First-principles data

With DFT (r2SCAN), we obtain for Mn₄GaAl₃ [No. 47] a free-carrier plasma frequency of 3.74 eV, an RMS Fermi velocity of 4.57 ×10⁵ m/s, a ρ·λ of 17.5 ×10⁻¹⁶ Ω m², a smallest intraband plasma frequency of 2.64 eV, a largest principal value of ω_p of 5.14 eV and a resistivity × MFP along the best axis of 10.2 ×10⁻¹⁶ Ω m².

With DFT (r2SCAN), we obtain for Rh₂IrZn₉ [No. 2] a free-carrier plasma frequency of 4.22 eV, an RMS Fermi velocity of 5.05 ×10⁵ m/s, a ρ·λ of 14.8 ×10⁻¹⁶ Ω m², a smallest intraband plasma frequency of 3.79 eV, a largest principal value of ω_p of 4.84 eV and a resistivity × MFP along the best axis of 11.5 ×10⁻¹⁶ Ω m².

With r2SCAN+rVV10, we obtain for ZrBi₂ [No. 12] a free-carrier plasma frequency of 2.58 eV, an RMS Fermi velocity of 4.83 ×10⁵ m/s, a ρ·λ of 38.0 ×10⁻¹⁶ Ω m², a smallest intraband plasma frequency of 2.20 eV, a largest principal value of ω_p of 3.20 eV and a resistivity × MFP along the best axis of 26.5 ×10⁻¹⁶ Ω m².

Calculations on LaYInGa [No. 99] with DFT (r2SCAN) yield a free-carrier plasma frequency of 3.65 eV, an RMS Fermi velocity of 4.76 ×10⁵ m/s, a ρ·λ of 20.5 ×10⁻¹⁶ Ω m², a smallest intraband plasma frequency of 3.09 eV, a largest principal value of ω_p of 3.90 eV and a resistivity × MFP along the best axis of 18.6 ×10⁻¹⁶ Ω m².

Calculations on AgTe₂S [No. 8] with r2SCAN+rVV10 yield a free-carrier plasma frequency of 3.11 eV, an RMS Fermi velocity of 5.52 ×10⁵ m/s, a ρ·λ of 29.0 ×10⁻¹⁶ Ω m², a smallest intraband plasma frequency of 1.37 eV, a largest principal value of ω_p of 4.06 eV and a resistivity × MFP along the best axis of 17.2 ×10⁻¹⁶ Ω m².

Calculations on CaAgZn₃ [No. 107] with DFT (r2SCAN) yield a free-carrier plasma frequency of 6.80 eV, an RMS Fermi velocity of 8.51 ×10⁵ m/s, a ρ·λ of 9.65 ×10⁻¹⁶ Ω m², a smallest intraband plasma frequency of 6.00 eV, a largest principal value of ω_p of 7.17 eV and a resistivity × MFP along the best axis of 8.56 ×10⁻¹⁶ Ω m².

With DFT (r2SCAN), we obtain for Ni₆SnGe [No. 187] a free-carrier plasma frequency of 4.09 eV, an RMS Fermi velocity of 3.81 ×10⁵ m/s, a ρ·λ of 12.2 ×10⁻¹⁶ Ω m², a smallest intraband plasma frequency of 3.28 eV, a largest principal value of ω_p of 5.35 eV and a resistivity × MFP along the best axis of 6.89 ×10⁻¹⁶ Ω m².

Calculations on ZrIrGe [Pnma] with DFT (r2SCAN) yield a free-carrier plasma frequency of 2.94 eV, an RMS Fermi velocity of 3.08 ×10⁵ m/s, a ρ·λ of 18.5 ×10⁻¹⁶ Ω m², a smallest intraband plasma frequency of 2.58 eV, a largest principal value of ω_p of 3.43 eV and a resistivity × MFP along the best axis of 14.9 ×10⁻¹⁶ Ω m².

With DFT (r2SCAN), we obtain for Ba₂SnN₂ [No. 64] a free-carrier plasma frequency of 0.82 eV, an RMS Fermi velocity of 3.04 ×10⁵ m/s, a ρ·λ of 248 ×10⁻¹⁶ Ω m², a smallest intraband plasma frequency of 0.35 eV, a largest principal value of ω_p of 1.29 eV and a resistivity × MFP along the best axis of 109 ×10⁻¹⁶ Ω m².

Calculations on TiPtCu₂Zn [No. 11] with DFT (r2SCAN) yield a free-carrier plasma frequency of 3.23 eV, an RMS Fermi velocity of 3.76 ×10⁵ m/s, a ρ·λ of 18.5 ×10⁻¹⁶ Ω m², a smallest intraband plasma frequency of 2.28 eV, a largest principal value of ω_p of 3.72 eV and a resistivity × MFP along the best axis of 14.3 ×10⁻¹⁶ Ω m².

With DFT (r2SCAN), we obtain for YbCuSi [P63/mmc] a free-carrier plasma frequency of 3.32 eV, an RMS Fermi velocity of 2.01 ×10⁵ m/s, a ρ·λ of 16.5 ×10⁻¹⁶ Ω m², a smallest intraband plasma frequency of 0.91 eV, a largest principal value of ω_p of 4.02 eV and a resistivity × MFP along the best axis of 12.0 ×10⁻¹⁶ Ω m².

Calculations on CdPtSbO6 [P-31c] with DFT (r2SCAN) yield a free-carrier plasma frequency of 1.24 eV, an RMS Fermi velocity of 1.39 ×10⁵ m/s, a ρ·λ of 47.1 ×10⁻¹⁶ Ω m², a smallest intraband plasma frequency of 1.19 eV, a largest principal value of ω_p of 1.33 eV and a resistivity × MFP along the best axis of 39.8 ×10⁻¹⁶ Ω m².

With DFT (r2SCAN), we obtain for Cu₂Au₄Zn₃ [No. 12] a free-carrier plasma frequency of 7.61 eV, an RMS Fermi velocity of 11.0 ×10⁵ m/s, a ρ·λ of 9.97 ×10⁻¹⁶ Ω m², a smallest intraband plasma frequency of 6.89 eV, a largest principal value of ω_p of 8.46 eV and a resistivity × MFP along the best axis of 8.19 ×10⁻¹⁶ Ω m².

Calculations on LaPd₂Ga [No. 62] with DFT (r2SCAN) yield a free-carrier plasma frequency of 2.77 eV, an RMS Fermi velocity of 3.54 ×10⁵ m/s, a ρ·λ of 24.4 ×10⁻¹⁶ Ω m², a smallest intraband plasma frequency of 2.56 eV, a largest principal value of ω_p of 3.14 eV and a resistivity × MFP along the best axis of 19.6 ×10⁻¹⁶ Ω m².

With DFT (r2SCAN), we obtain for VRh₂Pt₆ [No. 12] a free-carrier plasma frequency of 4.09 eV, an RMS Fermi velocity of 3.06 ×10⁵ m/s, a ρ·λ of 10.1 ×10⁻¹⁶ Ω m², a smallest intraband plasma frequency of 3.91 eV, a largest principal value of ω_p of 4.34 eV and a resistivity × MFP along the best axis of 9.62 ×10⁻¹⁶ Ω m².

With DFT (r2SCAN), we obtain for Na₂Pd₃Si [No. 166] a free-carrier plasma frequency of 4.69 eV, an RMS Fermi velocity of 6.17 ×10⁵ m/s, a ρ·λ of 15.2 ×10⁻¹⁶ Ω m², a smallest intraband plasma frequency of 4.02 eV, a largest principal value of ω_p of 5.81 eV and a resistivity × MFP along the best axis of 10.6 ×10⁻¹⁶ Ω m².

With DFT (r2SCAN), we obtain for CaPdIn₃ [No. 62] a free-carrier plasma frequency of 3.58 eV, an RMS Fermi velocity of 6.08 ×10⁵ m/s, a ρ·λ of 25.0 ×10⁻¹⁶ Ω m², a smallest intraband plasma frequency of 2.48 eV, a largest principal value of ω_p of 4.73 eV and a resistivity × MFP along the best axis of 15.1 ×10⁻¹⁶ Ω m².

Calculations on NiPdAs [No. 189] with DFT (r2SCAN) yield a free-carrier plasma frequency of 3.99 eV, an RMS Fermi velocity of 3.69 ×10⁵ m/s, a ρ·λ of 12.8 ×10⁻¹⁶ Ω m², a smallest intraband plasma frequency of 3.94 eV, a largest principal value of ω_p of 4.11 eV and a resistivity × MFP along the best axis of 12.0 ×10⁻¹⁶ Ω m².

Calculations on YMg₁₁Rh [No. 12] with DFT (r2SCAN) yield a free-carrier plasma frequency of 4.13 eV, an RMS Fermi velocity of 5.04 ×10⁵ m/s, a ρ·λ of 15.9 ×10⁻¹⁶ Ω m², a smallest intraband plasma frequency of 4.01 eV, a largest principal value of ω_p of 4.21 eV and a resistivity × MFP along the best axis of 15.4 ×10⁻¹⁶ Ω m².

Calculations on FeRuPtGa [F-43m] with DFT (r2SCAN) yield a free-carrier plasma frequency of 4.44 eV, an RMS Fermi velocity of 5.40 ×10⁵ m/s, a ρ·λ of 17.6 ×10⁻¹⁶ Ω m² and a transport spin polarisation of 74 %.

With DFT (r2SCAN), we obtain for CePtSi [No. 109] a free-carrier plasma frequency of 1.52 eV, an RMS Fermi velocity of 1.41 ×10⁵ m/s, a ρ·λ of 33.7 ×10⁻¹⁶ Ω m², a smallest intraband plasma frequency of 1.27 eV, a largest principal value of ω_p of 1.63 eV and a resistivity × MFP along the best axis of 29.9 ×10⁻¹⁶ Ω m².

Calculations on CaYMn₂O₆ [No. 31] with r2SCAN+U yield a free-carrier plasma frequency of 2.62 eV, an RMS Fermi velocity of 4.41 ×10⁵ m/s, a ρ·λ of 33.6 ×10⁻¹⁶ Ω m², a smallest intraband plasma frequency of 2.15 eV, a largest principal value of ω_p of 2.86 eV and a resistivity × MFP along the best axis of 28.4 ×10⁻¹⁶ Ω m².

Calculations on In₈Ga₃Bi₂ [No. 12] with DFT (r2SCAN) yield a free-carrier plasma frequency of 5.48 eV, an RMS Fermi velocity of 8.62 ×10⁵ m/s, a ρ·λ of 15.2 ×10⁻¹⁶ Ω m², a smallest intraband plasma frequency of 5.24 eV, a largest principal value of ω_p of 5.86 eV and a resistivity × MFP along the best axis of 13.9 ×10⁻¹⁶ Ω m².

With DFT (r2SCAN), we obtain for MnRh₄CuAl₂ [No. 123] a free-carrier plasma frequency of 4.15 eV, an RMS Fermi velocity of 3.96 ×10⁵ m/s, a ρ·λ of 12.6 ×10⁻¹⁶ Ω m², a smallest intraband plasma frequency of 3.96 eV, a largest principal value of ω_p of 4.25 eV and a resistivity × MFP along the best axis of 12.0 ×10⁻¹⁶ Ω m².